Simulation summary

Calculations on Eu3Bi2 in R-3c with PBEsol+SOC yield a density of states within about 0.2 eV of the Fermi level of 2.799 states/eV per atom, a largest spin moment on one atom of 6.592 μB and a largest orbital moment on one atom, in size of 0.234 μB.
Calculations on CrMo3C2N2 in P3m1 with WC yield a density of states within about 0.2 eV of the Fermi level of 0.387 states/eV per atom.
With LDA, we obtain for Ni2CuS6 in C2/m (on the lattice of Ni2CuSe6) a density of states within about 0.2 eV of the Fermi level of 0.431 states/eV per atom.
With LDA, we obtain for TiMn2Fe5 in I4/mmm (at p = 2.5 GPa) a density of states within about 0.2 eV of the Fermi level of 1.241 states/eV per atom, a spin polarisation near the Fermi level of -21.86 % and a largest spin moment on one atom of 0.778 μB.
Calculations on CoNiPt2 in P-6m2 with HSE06 yield a density of states within about 0.2 eV of the Fermi level of 0.553 states/eV per atom, a spin polarisation near the Fermi level of -44.80 % and a largest spin moment on one atom of 2.396 μB.
With HSE06, we obtain for MoRh6Ga in P4/mmm (+1.2% [100] uniaxial strain) a density of states within about 0.2 eV of the Fermi level of 0.406 states/eV per atom, an energy relative to the unstrained cell of 2.326 meV/atom and a uniaxial stress, positive in tension of 4.456 GPa.
With LDA, we obtain for D022 VPt3 in I4/mmm a density of states within about 0.2 eV of the Fermi level of 0.952 states/eV per atom, a mean Fermi velocity of 3.036 10⁵ m/s, a spin polarisation near the Fermi level of 26.13 % and a largest spin moment on one atom of 0.553 μB. Experimentally, VPt3 (phase not stated) has an ordered moment of 1 μB (for V, 1.7 K, atomically ordered).
Calculations on MnPt4Ni5 in P4/m with PBEsol (remark: doubtful) yield a density of states within about 0.2 eV of the Fermi level of 1.825 states/eV per atom and a spin polarisation near the Fermi level of -24.03 %.
Calculations on RuBi2AlO6 in R-3 with BEEF-vdW yield a density of states within about 0.2 eV of the Fermi level of 0.472 states/eV per atom, a spin polarisation near the Fermi level of -96.33 % and a largest spin moment on one atom of 0.744 μB.
With HISS, we obtain for Co5Al3 in P3m1 (cell parameters taken from Cu5Al3) a density of states within about 0.2 eV of the Fermi level of 0.212 states/eV per atom, a spin polarisation near the Fermi level of 16.02 % and a largest spin moment on one atom of 2.370 μB.
Calculations on TaTi2S2Se4 in P3m1 with LDA+SOC yield a density of states within about 0.2 eV of the Fermi level of 0.463 states/eV per atom.
Calculations on UReB3 in P63/mmc with WC yield a density of states within about 0.2 eV of the Fermi level of 0.708 states/eV per atom.
With PBEsol, we obtain for MgPd2Ag in Fm-3m a density of states within about 0.2 eV of the Fermi level of 0.190 states/eV per atom and a mean Fermi velocity of 9.644 10⁵ m/s.
Calculations on VRh3 in Pm-3m (ε_biax = -1.6% in the (001) plane) with vdW-DF-C09 (remark: doubtful: the average over energy may be far from the value at the Fermi level itself, and can even change the other way) yield a density of states within about 0.2 eV of the Fermi level of 0.589 states/eV per atom.
With LDA, we obtain for TaRhCoZn in I-4m2 a density of states within about 0.2 eV of the Fermi level of 0.372 states/eV per atom and a mean Fermi velocity of 5.068 10⁵ m/s.
With MVS, we obtain for CuAl2-type iron distannide a density of states within about 0.2 eV of the Fermi level of 0.507 states/eV per atom, a spin polarisation near the Fermi level of -33.89 % and a largest spin moment on one atom of 2.274 μB. Measurements on it find an ordered moment of 1.6 μB (tetragonal, for Fe, neutron diffraction).
With PBEsol, we obtain for Ir3CuAl3 in R3m (-2.4% biaxial strain in the (10-10) plane) a density of states within about 0.2 eV of the Fermi level of 0.591 states/eV per atom, an energy relative to the unstrained cell of 21.60 meV/atom and a mean in-plane stress, positive in tension of -10.84 GPa.
With r2SCAN, we obtain for WCo2Zn in P4/mmm a density of states within about 0.2 eV of the Fermi level of 0.634 states/eV per atom and a mean Fermi velocity of 4.536 10⁵ m/s.
Calculations on YSc2Pd3 in P4/mmm (+0.8% biaxial strain in the (001) plane) with r2SCAN yield a density of states within about 0.2 eV of the Fermi level of 0.606 states/eV per atom and a mean in-plane stress, positive in tension of 1.518 GPa.
Calculations on Ni3Ga in I4/mmm (-1.5% [110] uniaxial strain) with AM05 (remark: doubtful: the average over energy may be far from the value at the Fermi level itself, and can even change the other way) yield a density of states within about 0.2 eV of the Fermi level of 1.301 states/eV per atom.
With r2SCAN, we obtain for Ti3Co4Ag in P3m1 a density of states within about 0.2 eV of the Fermi level of 0.848 states/eV per atom, a spin polarisation near the Fermi level of -32.02 % and a largest spin moment on one atom of 1.954 μB.
With r2SCAN, we obtain for Bi5As4Te in Immm a density of states within about 0.2 eV of the Fermi level of 0.365 states/eV per atom.
With LAK, we obtain for Y2ZrIr3 in P4/mmm (+1% biaxial strain in the (001) plane) (remark: doubtful) a density of states within about 0.2 eV of the Fermi level of 0.502 states/eV per atom.
With r2SCAN-L, we obtain for RuIrCu2Al2 in Fmm2 a density of states within about 0.2 eV of the Fermi level of 0.510 states/eV per atom.
With HISS, we obtain for CuAg in Pmma a density of states within about 0.2 eV of the Fermi level of 0.249 states/eV per atom.
Calculations on Ti3SiO in Pm-3m with AM05 yield a density of states within about 0.2 eV of the Fermi level of 1.502 states/eV per atom.
With HSE06, we obtain for KNp2Te6 in Immm ((001)-plane biaxial strain: +3%, cell clamped out of plane) a density of states within about 0.2 eV of the Fermi level of 0.310 states/eV per atom.
Calculations on ZrNi2Sn in P63/mmc with SCAN yield a density of states within about 0.2 eV of the Fermi level of 0.642 states/eV per atom.
Calculations on KHgCl3 in Pm-3m with SCAN yield a density of states within about 0.2 eV of the Fermi level of 0.058 states/eV per atom.
Calculations on TiFeO3 in R-3c with SOGGA (remark: not the ground state) yield a density of states within about 0.2 eV of the Fermi level of 0.503 states/eV per atom, a spin polarisation near the Fermi level of -85.24 % and a largest spin moment on one atom of 3.535 μB. When TiFeO3 (ilmenite, R-3) is measured, the ordered moment is 4 μB (for Fe).
Calculations on TiFe5B2 in Immm with PBEsol yield a density of states within about 0.2 eV of the Fermi level of 0.702 states/eV per atom, a spin polarisation near the Fermi level of -18.54 % and a largest spin moment on one atom of 1.858 μB.
With LAK, we obtain for quaternary Heusler MnFeCoGa in F-43m a density of states within about 0.2 eV of the Fermi level of 1.089 states/eV per atom, a mean Fermi velocity of 2.449 10⁵ m/s, a spin polarisation near the Fermi level of -67.53 % and a largest spin moment on one atom of 3.224 μB.